r²SCAN-D4//ωB97X-D3(BJ) run on gas-phase dissociation ZrCl2(OMe)2 → ZrCl(OMe)2 + Cl (remark: not checked against measurements) finished: bond dissociation energy at 0 K = 5.10 eV
r2SCAN meta-GGA run on monoclinic zirconium oxide, Ti diffusing interstitially, path: the lowest for long-range travel along one line, charge +4 (remark: a rival form or path lies close; not checked against measurements) finished: migration volume (positive if pressure raises the barrier) = 5.3 Å³, slope of the migration barrier with tensile biaxial strain in the (001) plane = -7 meV/%, slope of the migration barrier with tensile strain under uniaxial stress along [100] = 30 meV/%
r2SCAN meta-GGA run on MgO in Fm-3m, cleavage on the (100) plane (remark: this method missed its lab check; leaves out plastic flow and lattice trapping) finished: Griffith mode-I fracture toughness = 0.85 MPa m^0.5
PBEsol ΔSCF on r²SCAN+rVV10 geometries run on α-cristobalite SiO2(101) with 4.9 single silanols per nm², Zr atom (in C6H20HfN3O3Zr; bonded to 2 O and 3 N) of the adsorbed product of the step Hf-O-H* + Zr(NMe2)4 → Hf-O-Zr(NMe2)3* + HNMe2 (earlier: HfCl4 binds at O-H and loses Cl as HCl, then H2O replaces the grafted group's Cl with OH, releasing HCl (three times)), coverage 0.61 per nm² (remark: its lab check passed, but had no case like this; its calibration, in a metal, may not carry over; the product may have lower forms; less sure for a transition metal in a compound) finished: core-level Zr 3d5/2 binding energy (from the vacuum level of the adsorbate-free surface, calibrated to one measured line) = 185.61 eV